Simulation summary

Compound; Space group; System; Theory; Remark; Result
Si8C7Ge; Pm, no. 6; P dopant on a Si site (P_Si) (site 8 of 8), 3.12% P substitution; DFT-PBE; -; DOS within ~0.4 eV of EF 0.121 states/eV per atom
BaCuRuAs2; I-4m2; -; DFT-PBE; -; DOS within ~0.4 eV of EF 0.765 states/eV per atom
BiAlV; P3_112, no. 151; -; AM05; -; "DOS within ~0.4 eV of EF 0.678 states/eV per atom; spin polarization near the Fermi level 11.51 %; largest single-site spin moment (m_max) 0.553 μB"
Ba3Mo2O7; I4/mmm; neutral Ba vacancy (9-fold site), 24-atom cell; DFT-PBEsol; doubtful; DOS within ~0.4 eV of EF 0.314 states/eV per atom